Calculated properties

Compound & Symmetry & System & Theory & Average Na–O bond length over 2 bonds to the defect Na [Å] \\
\hline
α-quartz SiO2 & P3221 & interstitial Na, charge +1, C1 but nearly C2 symmetry & PBEsol at r2SCAN's lattice & 2.170 \\